In3AuCu2Ni3Pd3 in P-1, No. 2 by DFT-PBEsol → bulk modulus 165 GPa
Li2ZnSiS4 in Pmn21, No. 31 by DFT-PBEsol → bulk modulus 47 GPa
Bi2CaO6 in P-31m, No. 162 by DFT-PBEsol → bulk modulus 87 GPa
Pd2CsH in Fd-3m, No. 227 by DFT-PBEsol → bulk modulus 68 GPa
Bi2SnIn5SbTe in P1, No. 1 by MACE-MPA-0+D3(BJ) (machine-learned potential) → bulk modulus 39 GPa
ordered Mg0.5Zn0.5Pt in P4/mmm, No. 123 by DFT-PBEsol → bulk modulus 168 GPa
ZrSc2Ba3O9 in P-3m1, No. 164 by DFT-PBEsol → bulk modulus 136 GPa
ordered Mg0.25Cd0.75As2 in C222, No. 21 by PET-OMAD-S (machine-learned potential) → bulk modulus 40 GPa
ZnHgMg2S4 in R3m, No. 160 by PET-MAD-S 1.6 (machine-learned potential) → bulk modulus 60 GPa
PtLa4 in P2/m, No. 10 by DFT-r2SCAN → bulk modulus 26 GPa
ScHf2Cu3 in P4/mmm by DFT-HSE06 → bulk modulus 112 GPa
In3Al2P4As in R3m by PET-MAD-S 1.6 (machine-learned potential) → bulk modulus 68 GPa